According to RPBE on r2SCAN geometries, Sb-for-Ru substitution in amorphous Ru<sub>37</sub>Ta<sub>37</sub>N<sub>26</sub> (averaged over sites) (remark: not checked against measurements; a learned potential made the glass; only 1 site gave a value; sites were chosen for an easy hop of the host's atom) has an impurity–vacancy binding energy with a neighboring V_Ru (positive values mean attraction) of -0.04 eV.

According to PBEsol on r2SCAN geometries, Re-for-Ru substitution in amorphous Ru<sub>46</sub>W<sub>28</sub>N<sub>26</sub> (averaged over sites) (remark: not checked against measurements; a learned potential made the glass; only 2 sites gave a value; sites were chosen for an easy hop of the host's atom) has an impurity–vacancy binding energy with a neighboring V_Ru (positive values mean attraction) of -0.04 eV, a migration barrier into a neighboring Ru vacancy of 1.28 eV and a ΔQ relative to Ru self-diffusion (ΔE<sub>m</sub> − E<sub>b</sub>, vacancy mechanism, E<sub>b</sub> > 0 for attraction) of 0.44 eV.

At the RPBE on r2SCAN geometries level, In on Ru's site in amorphous Ru70Ta30 (mean over sites) (remark: not checked against measurements; a learned potential made the glass; only 2 sites gave a value; sites were chosen for an easy hop of the host's atom) shows an impurity–vacancy binding energy with a neighboring V_Ru (positive values mean attraction) of 0.67 eV and a migration barrier into a neighboring Ru vacancy of 0.13 eV.